Computed values

Formula & System & Method & Remark & Energy barrier for the surface reaction from the adsorbed initial state [eV] \\
\hline
reaction Ru(tmm)(CO)3* → Ru(CH2C(CH)CH2)(CO)3* + H* on Ru(0001) precovered with 10.1 H per nm² & 1.59 nm² cell, tmm: trimethylenemethane & r2SCAN+rVV10//rev-vdW-DF2 & the same calculation in rev-vdW-DF2 missed its lab check on clean surfaces' barriers; an adsorbed state may be short-lived; the search may have missed a lower arrangement of the layer & 0.25 \\
bond scission of adsorbed BOH that gives OH* and B* on molybdenum (321) & - & r2SCAN+rVV10//rev-vdW-DF2 & the same calculation in rev-vdW-DF2 missed its lab check & 0.63 \\